First-principles data

r2SCAN meta-GGA run on CaCu2Zn5 [Immm] finished: mean Bader basin volume V_Bader of Ca = 14.3 Å^3, mean Bader basin volume V_Bader of Cu = 16.7 Å^3, mean Bader basin volume V_Bader of Zn = 16.6 Å^3
r2SCAN meta-GGA run on Al2MgY2 [P4/mbm] finished: shear modulus μ = 37.0 GPa, E = 92.3 GPa, Poisson's ratio (μ) = 0.25, D_calc = 3.47 g/cm^3, bulk modulus under hydrostatic loading = 60.7 GPa, universal anisotropy index A^U = 2.0
r2SCAN meta-GGA run on CeK2O6Te [Fm-3m] finished: ∂E_g/∂p = 43.5 meV/GPa, calculated derivative of the band gap with respect to ln V = -6.04 eV, calculated logarithmic volume derivative of the minimum direct bandgap = -6.04 eV, bulk modulus under hydrostatic loading = 139 GPa
r²SCAN+U shifted to the HSE06 gap run on Fe2O9Sr3W [C2/m] finished: static index of refraction (electronic only) = 2.18, high-frequency relative permittivity = 4.77, 589 nm refractive index = 2.28, optical anisotropy Δn in the long-wavelength limit = 0.012, optical anisotropy Δn (589 nm) = 0.017, Abbe number = 16
r2SCAN meta-GGA run on CoCuPt6 [P4/mmm] finished: DOS(E_F) = 0.76 per eV per atom
r2SCAN meta-GGA run on BiCeLi2S4 [P2/m] finished: Ce 5d orbital occupancy per atom = 1.8, Ce 4f orbital occupancy per atom = 1.2, mean energy of the filled cerium 4f states measured from the valence band edge = -0.36 eV, Bi 6s orbital occupancy per atom = 2.0, mean energy of the filled bismuth 6s states measured from the valence band edge = -11.13 eV, Bi 6p orbital occupancy per atom = 2.1
r²SCAN+rVV10 run on Na2Te3Th [C2/m] finished: energy above the ground-state hull = 0.0 meV atom⁻¹, cohesive energy per atom = 4.04 eV atom⁻¹, D_calc = 5.56 g/cm^3, ΔE_f with SOC = -1.350 eV atom⁻¹
r2SCAN meta-GGA run on Pd4AuSe8 [F-43m] finished: Au-5d N(E_F) per eV per Au atom = 0.094, Pd-4d N(E_F) per eV per Pd atom = 0.42, Se-4p N(E_F) per eV per Se atom = 0.45
r2SCAN meta-GGA run on Pt8Si [I4/mmm] finished: enthalpy of formation = -0.15 eV atom⁻¹
r2SCAN meta-GGA run on BiNaO8SW [I-4] finished: enthalpy of formation = -1.89 eV atom⁻¹
r²SCAN shifted to the HSE06 gap run on Al2WO6 [P42/mnm] finished: direct absorption edge (α = 1 μm⁻¹) = 4.07 eV, calculated offset of the absorption onset above the band gap = 1.02 eV, direct absorption edge (α = 10 μm⁻¹) = 4.72 eV, α_direct at λ = 589 nm = 0.00 per μm, limiting efficiency of a 0.5-micrometre-thick solar cell based on the direct absorption spectrum = 0.2 %
r2SCAN meta-GGA run on Ca3Ga4La [P4/mmm] finished: absolute value of eQV_zz/h at the gallium nucleus = 4.08 MHz, highest nuclear quadrupole resonance frequency of gallium = 2.06 MHz